First-principles data

We ran r2SCAN+rVV10 on an unsaturated bond on a Si atom bonded to three C atoms, close to the interface of SiO2 on the polar faces of 4H-SiC, model 3 (0.6 Å into the 4H-SiC from interface 1, the Si face, (0001), of 4H-SiC against SiO2, total charge 0, reaction: Si• + H2 → Si-H + H) (remark: one path at one site in one model; the released atom ends up bonded, not free; the same calculation in HSE06 missed its lab check) and found that its energy of the transition state relative to the neutral dangling bond alone and H2 in the gas is 0.48 eV, its energy of the final state relative to the neutral dangling bond alone and H2 in the gas is -1.65 eV and its reaction energy from separated reactants to separated products is 0.74 eV.

When an N dangling bond (backed by three Ga) near the interface of Si3N4 on the polar faces of GaN (1.0 Å into the GaN from interface 2, the N face, (000-1), of GaN against Si3N4, total charge 0, reaction: among the atoms of N• + H2, a step that breaks N-Si and forms N-H and Si-N) is calculated with HISS (remark: one path at one site in one model; a more direct path may be much lower; the dangling bond's spin starts on another atom; not checked against measurements), the energy of the transition state relative to the neutral dangling bond alone and H2 in the gas is 0.71 eV.

We ran r²SCAN on a germanium dangling bond with two Si back-bonds and one Ge back-bond near the SiO2/Si0.75Ge0.25(001) interface, Si0.75Ge0.25 relaxed (1.4 Å into the Si0.75Ge0.25 from interface 1, total charge 0, reaction: Ge• + H2 → Ge-H + H) (remark: one path at one site in one model; the released atom ends up bonded, not free; the same calculation in HSE06 missed its lab check) and found that its energy of the transition state relative to the neutral dangling bond alone and H2 in the gas is 1.54 eV, its energy of the final state relative to the neutral dangling bond alone and H2 in the gas is 0.65 eV and its reaction energy from separated reactants to separated products is 1.59 eV.

When a near-interface N dangling bond back-bonded to two Si for Si3N4 on polar Al0.25Ga0.75N faces (2.7 Å into the amorphous Si3N4 from interface 1, the metal face, (0001), of Al0.25Ga0.75N against Si3N4, total charge 0, reaction: N• + H2 → N-H + H) is calculated with HISS (remark: one path at one site in one model; the dangling bond's spin starts on another atom; the released atom ends up bonded, not free; more than one step, with one saddle converged; not checked against measurements), the energy of the transition state relative to the neutral dangling bond alone and H2 in the gas is 1.21 eV.